[DFT-HSE06] Ba2CuSbTe [P63/mmc]: computed E_g (direct) = 1.46 eV
[DFT-HSE06] Li₂MgC₂O₆ [No. 2]: computed E_g (direct) = 7.50 eV
[DFT-PBE] UBaRbTe₃ [No. 12]: computed E_g (direct) = 0.11 eV
[DFT-HSE06] NiK₂Cl₆ [No. 123]: computed E_g (direct) = 3.85 eV
[DFT-PBE] Al₂CaC₂ [No. 164]: computed E_g (direct) = 1.88 eV
[DFT-HSE06] PtMgO₃ [No. 182]: computed E_g (direct) = 3.90 eV, density ρ = 7.77 g cm⁻³, E_hull (compound itself excluded from the hull) = 215 meV atom⁻¹
[r²SCANh] Cs2ZnSiO4 [I-4]: computed E_g (direct) = 5.73 eV, density ρ = 5.18 g cm⁻³, E_hull (compound itself excluded from the hull) = 14 meV atom⁻¹
[DFT-HSE06] NbKO₂ [No. 194]: computed E_g (direct) = 2.28 eV
[DFT-HSE06] CuScSe2 [P3m1]: computed E_g (direct) = 2.24 eV
[DFT-HSE06] AcLaCl₆ [No. 174]: computed E_g (direct) = 6.03 eV
[DFT-HSE06] TiNb2Br7 [I4/mmm]: computed E_g (direct) = 1.23 eV
[r²SCAN+D3] RbOH·H₂O [No. 8]: computed E_g (direct) = 5.29 eV
[DFT-HSE06] BeO [Cmc21]: computed E_g (direct) = 9.01 eV, density ρ = 2.88 g cm⁻³, E_hull (compound itself excluded from the hull) = 39 meV atom⁻¹; vs experiment: BeO (P63mc): band gap = 10.6 eV, density = 3 g/cm³ (fiber)
[DFT-HSE06] calcium iron hydride [No. 225]: computed E_g (direct) = 3.91 eV
[DFT-r2SCAN] scandium fluoride [No. 167]: computed E_g (direct) = 7.06 eV
[DFT-HSE06] TiMnSe₂ [No. 164]: computed E_g (direct) = 1.38 eV